Simulation summary

compound  case  method  remark  segregation energy from a substitutional site in bulk CoSi (negative if bound) (most stable site) [eV]
Co substituting for Si at the coincidence interface of B20 CoSi(001) with N-terminated TiN(111)  one antisite atom per 1.15 nm², 6:15 coincidence of surface cells, 0° rotation, TiN strained by 1.5% and -2.4%  RPBE  not checked against measurements; an idealized interface, with no sites tried inside the TiN; the host has moments that may be an artifact; the interface was relaxed in a higher electronic state  -0.88
S substituting for Co at the coincidence interface of B20 CoSi(001) with Ru(0001)  interfacial solute density of one atom per 0.96 nm², 5:15 surface cells in coincidence at 11.6°, ruthenium layer strained by 2.5% and -1.4%  r2SCAN meta-GGA  not checked against measurements; an idealized interface, with no sites tried inside the Ru; the host has moments that may be an artifact; the interface was relaxed in a higher electronic state; the solute relaxes over 1 Å off that site  -3.69